PZT 50/50 (Pb₂ZrTiO₆) (Pmm2)
functional: PBE
calculated largest gap near EF: 2.335 eV
calculated electronic gap between occupied and empty levels: 2.335 eV

PbSnSSe (R3m), (11-20) surface plane, 4.3 Å film
functional: HSE06@PBE
EA: 3.19 eV

tetragonal strontium nickel tungstate, (100) surface plane, 8.4 Å film
functional: PBE
remark: not the ground state
⟨dNN⟩: 1.992 angstrom
film thickness measured between the outermost atomic centers: 8.253 angstrom
shortest interatomic distance d_min: 1.778 angstrom

delta′-niobium nitride, neutral missing N atom, 36-atom cell
functional: PBEsol
mean radial displacement of the defect's first coordination shell (positive outward): 0.009 angstrom
largest displacement magnitude among host-lattice atoms: 0.043 angstrom

K4PtNiH4 (P4/mmm)
functional: PET-OMat-S+D3(BJ) (machine-learned potential)
formation energy from the elements: -0.17 eV atom⁻¹

TiRuO4 (Cmmm), (010) surface, 13.2 Å film
functional: r²SCAN+rVV10
N(E) within ~0.2 eV of EF: 0.323 states/eV per atom
spin polarization near the Fermi level: -86.81 %
largest on-site spin moment: 1.115 μB

TaTiSi2 (Cmmm)
functional: PBE
formation energy from the elements: -0.37 eV atom⁻¹

lithium iron arsenide (LiFeAs) (P4/nmm), (100) surface plane, 3.8 Å film
functional: PBEsol
work function φ: 4.23 eV

MgZnGa₄O₈ (F-43m), neutral antisite Zn on the Ga sublattice, 28-atom cell
functional: vdW-DF-C09
remark: doubtful: a missing or small moment may come from starting with too little spin, or none
net spin magnetic moment per cell: 0.000 μB
largest on-site spin moment: 0.000 μB

HfTiBrCl₇ (P1)
functional: PBE+D3(BJ)
remark: doubtful
average electron effective mass: 4.80 m_0

Hf₅CN₄ (Immm), neutral missing Hf atom (site 2 of 3), 30-atom cell, from the pure elements
functional: PET-MAD-S 1.6 (machine-learned potential)
E_form: 3.26 eV

BTaO4 (I41/amd)
functional: MACE-MPA-0+D3(BJ) (machine-learned potential)
formation energy from the elements: -2.90 eV atom⁻¹